DFT results

Within r2SCAN meta-GGA, Sc diffusing by the vacancy mechanism in tantalum hemicarbide (No. 164) (on Ta's site, paired with a vacancy of Ta) is found to have a magnetic moment of the scandium atom in the minimum-energy configuration of 0.2 μ_B, a relaxation volume in the lowest-energy state of 0.3 Å³ and a minimum Sc-C distance in the ground state of 2.26 Å.